Computed values

HSE06 hybrid DFT run on interface model of monoclinic HfO2(001) on a-SiO2, Hf atom (bonded to 6 O at 1.97 to 2.19 Å; 2.7 Å from the defect's centre; 1.7 Å into the monoclinic HfO2 from the interface) at interstitial H (charge +1; 0.2 Å into the monoclinic HfO2 from the interface) in a stack (remark: one small model of the interface) finished: ground-state intrinsic atomic orbital (IAO) charge on the hafnium atom = 1.56 e